crystal & space group & case & theory & result & measured \\
\hline
Si4 Ta1 W1 & Cmme & - & r2SCAN & crystallographic density D$_x$ 9.463 g/cc; mean nearest-neighbour (NN) spacing 2.633 Å; a-axis length 4.592 Å; b lattice parameter 7.962 Å; c-axis lattice parameter 9.159 Å; avg. NN distance at the Ta site (10 neighbors) 2.656 Å & - \\
C2 Si1 Ti1 & R3m & under uniaxial strain of -2% in the [0001] direction & TASK & calculated band gap 1.92 eV & - \\
Ge8 Si7 Sn1 & Cm & (100)-plane biaxial strain: -1.2% & GFN1-xTB (tight binding) & volume 23.2 Å³ per atom & - \\
rock salt NaI & - & - & PBEsol0 & calculated band gap 5.25 eV & band gap = 5.86 eV \\